Compound & Space group & System & Method & Remark & Total spin moment per cell [μ_B] & Largest single-site spin moment (m$_{max}$) [μ_B] \\
\hline
Ga$_{4}$InNAs$_{4}$ & R3m, No. 160 & Cd incorporated on the Ga sublattice (site 1 of 4), substitution level 1/16 & HSE06 & doubtful & 0.250 & 0.018 \\
barium titanate & C222$_{1}$, No. 20 & Ca incorporated on the Ti sublattice (site 1 of 2), substitution level 1/6 & PBEsol & doubtful & 2 & 0.446 \\
layered lithium niobite & - & Ru incorporated on the Li sublattice, substitution level 1/8 & LDA & doubtful & 0.375 & 0.238 \\
ordered GaTe$_{0.25}$S$_{0.75}$ & P3m1, No. 156 & neutral Ga monovacancy (site 1 of 4), 32-site supercell & r2SCAN+D3(BJ) & doubtful: the moment doesn't fit the electron count, so bands are partly filled on this k-mesh & 0.750 & 0.060 \\
TlBi2Cl7 & P-1 & neutral Cl vacancy (site 2 of 7), 40-atom cell & LDA & - & 1 & 0.660 \\
scheelite-type BaMoO4 & I41/a & Mg substituting for Mo, 1 in 4 & PBEsol & doubtful & 4 & 0.896 \\
scheelite-type yttrium orthovanadate & - & Ti incorporated on the vanadium sublattice, substitution level 1/4 & PBEsol+U & - & 1 & 0.173 \\
aluminum tetraoxycarbide & Cmc2$_{1}$, No. 36 & Br incorporated on the C sublattice, substitution level 1/6 & RS-DDH & - & 1 & 0.185 \\
Al$_{2}$GaBAs$_{4}$ & R3m, No. 160 & neutral As on the Al site (site 2 of 2), 32-site supercell & PBEsol+D3 & - & 0.000 & 0.000 \\
Al$_{5}$GaAs$_{4}$Sb$_{2}$ & P3m1, No. 156 & neutral Sb monovacancy (site 1 of 2), 48-site supercell & r2SCAN+rVV10 & doubtful & 1 & 0.146 \\
β-magnesium molybdate & - & Zn incorporated on the Mo sublattice (site 2 of 2), substitution level 1/4 & PBEsol & doubtful: the cell isn't fully relaxed & 4 & 0.986 \\
NiLiSO$_{4}$F & P-1, No. 2 & neutral O monovacancy (site 2 of 4), 32-site supercell & BEEF-vdW & - & 0.000 & 1.648 \\
Cs2NaMnH6 & P-3m1 & neutral Mn vacancy, 60-atom cell & r2SCAN+rVV10 & - & 13 & 2.586 \\
chalcopyrite AgAlSe2 & I-42d & Rh substituting for Al, 1 in 8 & r²SCAN & - & 2 & 1.184 \\
Pb2CoWO6 & C2/m & V substituting for W, 1 in 4 & r2SCAN+rVV10 & not the ground state & 13 & 2.793 \\
strontium tungstate & C2/c, No. 15 & In incorporated on the W sublattice, substitution level 1/4 & r²SCAN & - & 3 & 0.806 \\